{"formula": "Hg1 Se2 Te3 Zn4", "sg": "R3m", "case": "uniaxial strain ε = +1.2% along [11-20]", "xc": "HSE06", "theoretical energy band gap [eV]": 0.62}
{"formula": "Ag3 V1", "sg": "Pm-3m", "case": "at the lattice parameters of VPd3", "xc": "HSE06", "theoretical energy band gap [eV]": 0.00}
{"formula": "C1 O8 Si3", "sg": "P1", "xc": "PBEsol", "ΔH_f [eV atom⁻¹]": -2.32}
{"formula": "Pd2Si", "sg": "Fm-3m", "xc": "rev-vdW-DF2", "remark": "without LO-TO splitting", "highest phonon wavenumber at q = 0 (without LO–TO splitting) [cm⁻¹]": 316}
{"formula": "As1 Li1 Mg1", "sg": "F-43m", "xc": "RPA@r2SCAN", "ΔH_f [eV atom⁻¹]": -0.89}
{"formula": "Ge2 S1 Se3 Sn2", "sg": "R3m", "case": "uniaxial strain ε = +1.5% along [11-20]", "xc": "TPSSh", "theoretical lowest direct band-gap energy E_dir [eV]": 0.554}
{"formula": "Ga5 Pt1 Zr3", "sg": "P-62m", "xc": "PBEsol", "DOS within ~0.2 eV of E_F [states/eV per atom]": 0.546, "Hill shear modulus [GPa]": 66.39, "Hill-averaged Young's modulus [GPa]": 171.8, "elastic stiffness constant C11 [GPa]": 206.5, "elastic stiffness constant C12 [GPa]": 95.61, "elastic stiffness constant C13 [GPa]": 107.5}
{"formula": "ε-Au3In", "case": "at 3 GPa", "xc": "PBEsol", "DOS within ~0.2 eV of E_F [states/eV per atom]": 0.298}